one H2S molecule on free-standing graphene with a ten-atom hole (two fused rings) whose 8 rim atoms each carry one H, at the transition state for passing through
functional: r2SCAN+rVV10
remark: a lower path may be missing
shortest distance from the molecule's H to the sheet's C: 2.49 Å
longest S-H bond length in the molecule: 1.340 Å
widening of the opening (mean in-plane move of the nearest H atoms away from the guest): 0.17 Å
widening of the opening (mean in-plane move of the nearest C atoms away from the guest): 0.08 Å
largest displacement of an atom of the sheet: 1.26 Å
deformation energy of the sheet: 0.31 eV